DFT results

Q: What does DFT-PBEsol give for NaLiVBiO6 (R3, No. 146)?
A: The ΔH_mix relative to Li2VBiO6 (R3) and Na2VBiO6 (R3) is 1.993 meV/atom.